Calculations on ThRuTe (space group F-43m) with r²SCAN (remark: the crystal is unstable) yield an energy change ΔE on giving off solid Te of 1.00 eV/atom.